Simulation summary

Within r²SCAN-L, δ′-niobium mononitride (P6_3/mmc) (shear strain of +3.38% between the [0001] and [1-100] directions) is found to have an electronic density of states near the Fermi level (within about 0.2 eV) of 0.196 states/eV per atom, an avg. Fermi velocity vF of 4.234 10⁵ m/s, an energy relative to the unstrained structure of 7.677 meV atom⁻¹ and a τ_shear of 6.772 GPa.
molybdenum iron gallium nitride (Mo2FeGaN) (P4/mmm) was studied in r²SCAN, where its electronic density of states near the Fermi level (within about 0.2 eV) equals 0.510 states/eV per atom, its electron spin polarization in an energy window around EF equals -6.99 %, its isotropic shear modulus μ (Hill approximation) equals 114.5 GPa, its VRH Young's modulus equals 294.5 GPa, its elastic constant C11 equals 498.0 GPa and its elastic constant C12 equals 92.71 GPa.
Within GGA-PBEsol, Cr3Au intermetallic (Pm-3n) is found to have an electronic density of states near the Fermi level (within about 0.2 eV) of 1.134 states/eV per atom.
hafnium vanadium antimonide (HfVSb) (I4/mmm) ((110) plane strained biaxially by -0.5%) was studied in vdW-DF-cx, where its electronic density of states near the Fermi level (within about 0.2 eV) equals 0.564 states/eV per atom.
Within rMGGAC, mercury cadmium tin sulfide (Hg2CdSn2S5) (R3m) is found to have an electronic density of states near the Fermi level (within about 0.2 eV) of 0.119 states/eV per atom.
Within GGA-PBEsol, CrGa (P4/nmm) is found to have an electronic density of states near the Fermi level (within about 0.2 eV) of 0.501 states/eV per atom, an avg. Fermi velocity vF of 3.613 10⁵ m/s, an isotropic shear modulus μ (Hill approximation) of 82.37 GPa, a VRH Young's modulus of 212.6 GPa, an elastic constant C11 of 281.7 GPa and an elastic constant C12 of 120.1 GPa.
Within MS1, trinickel aluminide (Ni3Al) (I4/mmm) (remark: doubtful: the average over energy may be far from the value at the Fermi level itself, and can even change the other way) is found to have an electronic density of states near the Fermi level (within about 0.2 eV) of 1.375 states/eV per atom.
Mn2Au3 (I4/mmm) was studied in WC, where its electronic density of states near the Fermi level (within about 0.2 eV) equals 0.442 states/eV per atom, its electron spin polarization in an energy window around EF equals -27.17 % and its maximum atom-resolved spin moment equals 3.904 μ_B.
Within optB86b-vdW+SOC, NbCo2Pt intermetallic (P4/mmm) (fixed VCo2Pt cell) is found to have an electronic density of states near the Fermi level (within about 0.2 eV) of 0.562 states/eV per atom, a maximum atom-resolved spin moment of 0.447 μ_B and a maximum absolute local orbital moment of 0.021 μ_B.
Within r²SCAN, V7Ni (Im-3m) is found to have an electronic density of states near the Fermi level (within about 0.2 eV) of 1.212 states/eV per atom, an isotropic shear modulus μ (Hill approximation) of 35.57 GPa, a VRH Young's modulus of 100.7 GPa, an elastic constant C11 of 310.1 GPa, an elastic constant C12 of 145.3 GPa and an elastic constant C44 of 18.64 GPa.
Within HSE, In3PAs2 (P4/mmm) is found to have an electronic density of states near the Fermi level (within about 0.2 eV) of 0.410 states/eV per atom.
ZrNb2Mn intermetallic (P4/mmm) (under uniaxial strain of +4.5% in the [110] direction) was studied in vdW-DF2, where its electronic density of states near the Fermi level (within about 0.2 eV) equals 1.022 states/eV per atom, its avg. Fermi velocity vF equals 3.441 10⁵ m/s, its energy relative to the unstrained structure equals 6.045 meV atom⁻¹ and its σ (uniaxial, tension positive) equals 2.866 GPa.
Ta5Mn intermetallic (Cmmm) ((001) plane strained biaxially by -1.5%) was studied in optB88-vdW, where its electronic density of states near the Fermi level (within about 0.2 eV) equals 0.988 states/eV per atom.
Pt2Fe5Pd3 intermetallic (P2/m) (fixed Mn2Fe5Pd3 cell) was studied in GGA-PBEsol, where its electronic density of states near the Fermi level (within about 0.2 eV) equals 0.567 states/eV per atom, its electron spin polarization in an energy window around EF equals -34.19 % and its maximum atom-resolved spin moment equals 2.804 μ_B.
β-zirconium monosilicide (under uniaxial strain of +0.75% in the [100] direction) was studied in HSE, where its electronic density of states near the Fermi level (within about 0.2 eV) equals 0.220 states/eV per atom, its avg. Fermi velocity vF equals 5.606 10⁵ m/s, its energy relative to the unstrained structure equals 0.520 meV atom⁻¹ and its σ (uniaxial, tension positive) equals 1.304 GPa.
Within WC, zirconium titanium germanide (Zr2TiGe6) (C222) is found to have an electronic density of states near the Fermi level (within about 0.2 eV) of 0.456 states/eV per atom.
Within revTPSS, Co7Cu intermetallic (Fm-3m) is found to have an electronic density of states near the Fermi level (within about 0.2 eV) of 1.116 states/eV per atom, an electron spin polarization in an energy window around EF of -76.21 % and a maximum atom-resolved spin moment of 1.729 μ_B.
barium iron lead sulfide (Ba2FePbS6) (P4/mmm) was studied in GGA-PBEsol, where its electronic density of states near the Fermi level (within about 0.2 eV) equals 0.667 states/eV per atom, its electron spin polarization in an energy window around EF equals -22.48 % and its maximum atom-resolved spin moment equals 2.748 μ_B.
RuMoN2 (R-3m) was studied in MS2, where its electronic density of states near the Fermi level (within about 0.2 eV) equals 0.780 states/eV per atom and its avg. Fermi velocity vF equals 4.135 10⁵ m/s.
Within LDA, AuCu (Pm-3m) (+2.4% biaxial strain in the (001) plane, other dimensions held) is found to have an electronic density of states near the Fermi level (within about 0.2 eV) of 0.319 states/eV per atom and an avg. Fermi velocity vF of 10.41 10⁵ m/s.
A15 V3Ge (Pm-3n) (+5.4% shear strain between [110] and [001]) was studied in GGA-PBEsol, where its electronic density of states near the Fermi level (within about 0.2 eV) equals 1.392 states/eV per atom, its energy relative to the unstrained structure equals 5.065 meV atom⁻¹ and its τ_shear equals 3.106 GPa.
Ag2Au6GeSb (C2) (on the lattice of Ag2Au6InSb) was studied in HISS, where its electronic density of states near the Fermi level (within about 0.2 eV) equals 0.210 states/eV per atom.
RuNiPtAl intermetallic (F-43m) was studied in r²SCAN+SOC, where its electronic density of states near the Fermi level (within about 0.2 eV) equals 1.389 states/eV per atom.
Within BEEF-vdW, strontium zinc yttrium telluride (SrZn2YTe4) (P2/m) is found to have an electronic density of states near the Fermi level (within about 0.2 eV) of 0.459 states/eV per atom.